DFT results

SCAN predicts that CdCu2O4Sn in No. 12 (-2% (001) biaxial strain) has a theoretical min. direct gap of 0.852 eV. HSE06@PBE predicts that B5GaN6 in No. 189 (-2.4% (11-20) biaxial strain) has a theoretical min. direct gap of 5.285 eV. DFT (PBE) predicts that Al3AsSb2 in P3m1 (-2% biaxial strain in the (10-10) plane) has a theoretical min. direct gap of 0.357 eV. PBE0@PBE gives Ga2InN3 in No. 119 (+2% axial strain along [001] at fixed cross-section) a theoretical min. direct gap of 2.274 eV. DFT (LDA) predicts that O5SnW in No. 107 has a theoretical min. direct gap of 2.005 eV. HSE06@PBE predicts that Cs2PbSnCl6 in P4/mmm has a theoretical min. direct gap of 2.132 eV. GW (G0W0 from PBE) gives α-lithium iodate a theoretical min. direct gap of 5.225 eV. HSE06@PBE gives hafnium zirconate (HfZrO4) in No. 12 a theoretical min. direct gap of 5.511 eV. GLLB-SC gives antimony telluride iodide (SbTeI) in No. 14 a theoretical min. direct gap of 1.688 eV. DFT (LDA) predicts that In2S3 in R-3 has a theoretical min. direct gap of 0.648 eV. Experiment gives In2S3 (β, I41/amd) a smallest direct gap of 2.03 eV (300 K, optical). GW (G0W0 from PBE) predicts that AsCaIMg in No. 25 has a theoretical min. direct gap of 2.341 eV. DFT (PBEsol) predicts that CdMg3S3Se3Zn2 in No. 157 (uniaxial strain ∥ [0001]: -2.4%) has a theoretical min. direct gap of 1.805 eV. HSE06@PBE gives GeSi3 in No. 115 (+1% (100) biaxial strain) a theoretical min. direct gap of 1.127 eV. HSE06@PBE predicts that W2Mo2SeTe7 in P3m1 has a theoretical min. direct gap of 1.214 eV. HSE06@PBE gives 1T-hafnium disulphide in No. 164 (-3.6% (0001) biaxial strain) a theoretical min. direct gap of 2.369 eV. HSE06@PBE gives Ag3CsO2 in No. 164 a theoretical min. direct gap of 2.653 eV.